formula; case; method; remark; Ru 3d5/2 binding energy shift relative to the substrate peak [eV]
bare RuAl(110) surface; "surface Ru atom (bonded to 6 Al and 4 Ru, and to Cl of the adsorbate; 0.1 Å above the adsorbate-free surface's top heavy atom; one of 2 alike) beside reacted BCl3 (split into BCl2 (on Ru) and Cl (on Al and Ru)), coverage 1.00 × 10¹⁴ cm⁻²"; RPBE ΔSCF on r2SCAN+rVV10 geometries; "its lab check passed, but had no case like this; other products may be lower"; -0.02